r2SCAN+rVV10 run on Br2 I2 Nb1 (Immm) finished: electron effective mass = 2.00 m_e
r2SCAN+rVV10 run on Mn1 Ni1 Rb2 S4 (Fddd) finished: largest spin moment within a sphere = 2.73 μB
r2SCAN run on Ga3 Ge1 Ni4 Sr2 (P-4m2) finished: volume = 17.5 Å³/atom
r2SCAN run on Mg4AuZn3 (R-3m) finished: width of hyperbolic range = 0.00 eV, mean interband ε2 from 800 to 2500 nm = 56